Simulation summary

Task: estimate the MACE-MPA-0 (machine-learned potential) result for LaGa₃Al₂ (P3̄m1).
Answer: atomic volume 20.4 Å³ per atom

Task: estimate the TASK result for ScBa2TaO6 (Amm2) (remark: doubtful).
Answer: mh* (harmonic average over directions) 1.705 m0

Q: What does DFT (PBEsol) give for CaPbSn₂Te₄ (P2/m) (remark: without LO-TO splitting)?
A: The highest optical phonon frequency at Γ is 168 cm-1.

Q: What does SevenNet-l3i5 (machine-learned potential) give for TiRh₂Ni (P4/mmm)?
A: The atomic volume is 13.7 Å³ per atom.